Simulation summary

When an O atom (bonded to 1 In and 3 Ga; to 1 In and 2 Ga without the defect; 2.87 Å from the defect) at an O vacancy (charge +2; the missing O was bonded to 2 In and 2 Ga; nearest metals Ga at 2.0 Å, Ga at 2.3 Å, In at 2.5 Å, In at 2.5 Å and Ga at 3.0 Å) in a-InGaZnO4 (cooling rate 3 K/ps) is calculated with HSE06 on r²SCAN geometries (remark: such values missed their lab check; a learned potential made the glass), the quadrupole coupling C_Q of ¹⁷O is -3.12 MHz.